Calculated properties

Within HISS, a Ga dangling bond (backed by two As and one O) with added Br near the interface of Al2O3 on cation-terminated In0.5Ga0.5As(001) (0.4 Å into the In0.5Ga0.5As from interface 1, the upper cation-terminated (001) face of In0.5Ga0.5As against Al2O3) (remark: one site in one model; shallow levels aren't counted; a lower structure may be missing) is found to have a charge state with the lowest formation energy at every Fermi level in the In0.5Ga0.5As gap of 0.00 e.
an As vacancy near the heterointerface of In0.5Al0.5As grown pseudomorphically on In0.5Ga0.5As(001) (2.2 Å into In0.5Al0.5As from interface 1, local environment 2 Al + 2 In) was studied in hybrid DFT (HSE06) (remark: one site in one model; shallow levels aren't counted), where its charge state with the lowest formation energy at every Fermi level in the In0.5Ga0.5As gap equals 1 e.